First-principles data

ordered YIn1.5Al1.5N4 in No. 81, neutral point defect V(Al) (site 1 of 2), 32-atom simulation cell / hybrid DFT (HSE06) / calculated width of the largest electronic gap close to EF: 0.399 eV / calculated electronic gap between occupied and empty levels: 0.399 eV / total magnetic moment per cell: 3 μB / maximum atom-resolved spin moment: 0.660 μB
Tl3SCl in C2/m, neutral Tl vacancy (next to 3 Cl and 1 S), 30-atom cell / r2SCAN+rVV10 / mean outward relaxation of the nearest neighbours around the defect: 0.131 angstrom / displacement d_max of the most displaced host atom: 0.364 angstrom
Y3CoAl3Sn2 in No. 157 / hybrid DFT (HSE06) / DOS near EF (about ±0.4 eV): 0.255 states/eV per atom
m-hafnium oxide (100), film thickness 15.1 Å / mBEEF / EA: 3.51 eV; vs measured: HfO2 (phase not stated): electron affinity 2.5 eV
MgTaZnSn in No. 2 / DFT (r2SCAN) / K0: 105 GPa
WRu2Zn in P4/mmm, (110) surface, 8.6 Å film / HISS (remark: doubtful: it includes the strain energy of another functional's geometry) / surface energy γ: 2.85 J m⁻²
RhPt5In2 in Pbam, Co substituting for Rh, 1 in 4 / DFT (PBEsol) / DOS near EF (about ±0.4 eV): 0.792 states/eV per atom / spin polarisation near the Fermi level: -7.85 % / total magnetic moment per cell: 2.284 μB / maximum atom-resolved spin moment: 1.709 μB
Rb2Mo3As3 in P-6m2, neutral Mo-on-As antisite (site 1 of 2), 32-atom cell, from the pure elements / DFT (PBEsol) / defect formation enthalpy ΔHf: 4.10 eV
Mn2CoZn in No. 99 / HISS / DOS near EF (about ±0.2 eV): 0.431 states/eV per atom / spin polarisation near the Fermi level: -48.66 % / maximum atom-resolved spin moment: 3.772 μB
Fr9BiSb2 in Immm / PET-MAD-S 1.6 (machine-learned potential) / formation energy from the elements: -0.26 eV per atom
Al2TeSSe in Cc / DFT (r2SCAN) / K0: 27 GPa
ordered Hf0.5Zr0.5As0.5P0.5 (11-20) in No. 160, film thickness 3.7 Å / N12 / surface energy γ: 1.68 J m⁻²
Mg3AuZn2 in P4/mmm, (110) surface, 4.7 Å film / hybrid DFT (HSE06) (remark: doubtful) / DOS near EF (about ±0.2 eV): 0.253 states/eV per atom
NbV3S12 in P1 / rev-vdW-DF2 / volume per atom: 17.3 A^3/atom
Ti5Rh4Pt (101) in No. 123, film thickness 11.4 Å / hybrid DFT (HSE06) / calculated band-gap energy: 0.00 eV
scheelite lutetium orthovanadate, point defect Pt(V), 1 of 4 replaced / HISS (remark: doubtful) / calculated width of the largest electronic gap close to EF: 1.965 eV; vs measured: undoped LuVO4 (I41/amd): band gap 3.8 eV (single crystal)
thallium fluoride (010) in No. 59, film thickness 17.8 Å / hybrid DFT (HSE06) / ionization energy: 6.16 eV
Ru4Rh5 in No. 139, point defect Pd(Rh) (next to 8 Rh and 4 Ru), 1 of 15 replaced / MACE-MPA-0 (machine-learned potential) / substitutional energy: 0.28 eV
La2AuAl7 in No. 99, point defect Si(Al) (site 2 of 5), 1 of 28 replaced / hybrid DFT (HSE06) / substitutional energy: 0.20 eV
Cs2PoCl2Br4 (101) in No. 139, film thickness 6.3 Å / DFT (r2SCAN) / calculated band-gap energy: 3.26 eV
K4BeP2 (11-20) in No. 166, film thickness 11.0 Å / DFT (r2SCAN) / surface energy γ: 0.35 J m⁻²
chalcopyrite MgSiP2 in I-42d / hybrid DFT (HSE06) / unit cell dimension a: 5.720 angstrom / c-axis lattice parameter: 10.17 angstrom; vs measured: a = 5.72, c = 10.12 Å (chalcopyrite, 298 K)
KAuTe2 (100) in No. 127, film thickness 12.1 Å / hybrid DFT (HSE06) / ionization energy: 5.56 eV
ScGe2TaO8 in No. 119, point defect Cl(O) (site 1 of 2), 1 of 32 replaced / DFT (r2SCAN) / substitutional energy: 4.50 eV